Calculated properties

## Ca6GaN5 (space group P6_3/mcm), point defect La_Ca
r2SCAN with HSE06 band edges results
transition level above valence band (+1/0): 1.60 eV
transition level below conduction band (+1/0): 0.03 eV

## beta-silicon nitride, Mg_Si-Ti_Si associate
PBE0 results
remark: some electrons of Mg_Si–Ti_Si(-3) may be the host's own
transition level above valence band (-2/-3): 5.36 eV